{"compound": "Sc2CF2", "space_group": "R-3m", "system": "+1.5% biaxial strain in the (0001) plane", "method": "rVV10", "E_strain [meV atom⁻¹]": 5.302, "mean biaxial stress (tension positive) [GPa]": 4.184}
{"compound": "rhombohedral GeSc2Te4", "space_group": "R-3m", "system": "biaxially strained by +1.5% in the (0001) plane", "method": "LDA", "E_strain [meV atom⁻¹]": 3.229, "mean biaxial stress (tension positive) [GPa]": 1.273}
{"compound": "BaAl2O4", "space_group": "Ama2", "system": "+2% biaxial strain in the (001) plane, other dimensions held", "method": "AM05", "E_strain [meV atom⁻¹]": 8.019, "mean biaxial stress (tension positive) [GPa]": 4.061}
{"compound": "AlB4N5", "space_group": "I-4m2", "system": "-2.25% biaxial strain in the (001) plane", "method": "TPSS", "E_strain [meV atom⁻¹]": 16.25, "mean biaxial stress (tension positive) [GPa]": -17.45}